DFT results

crystal  functional  remark  Cl interstitial(cy) migration barrier along [11̄0] [eV]  Cl interstitial(cy) migration barrier along [331̄] [eV]
Cl diffusion along the Σ19 (116)[1-10] symmetric tilt grain boundary in bcc Mo  PBEsol  the same calculation in r2SCAN missed its lab check  1.28  3.18